Simulation summary

compound  system  method  remark  ΔG of the reactant complex vs. separated reactants (25 °C) [kJ mol⁻¹]  Gibbs free energy of the first transition state (Si-O bond formation) relative to the separated reactants at 25 °C [kJ mol⁻¹]  ΔG(INT1, adduct) at 25 °C relative to separated reactants [kJ mol⁻¹]  ΔG of the second intermediate vs. separated reactants (adduct, 25 °C) [kJ mol⁻¹]  Gibbs energy of the third transition state relative to the separated reactants (Si-C breaks and 2 H transfers, 25 °C) [kJ/mol]  ΔG(separated reactants → product complex) at 25 °C [kJ mol⁻¹]
reaction of water with Si(CH2SiH3)2F–CH2SiH3 (model compound for SiC or SiCO) that cleaves the Si–C linkage in aqueous solution  in neat water with 3 additional explicit waters, associative route  ωB97M-V/C-PCM//B3LYP-D4  this method missed its lab check  29.9  122.2  113.4  120.3  191.0  -66.6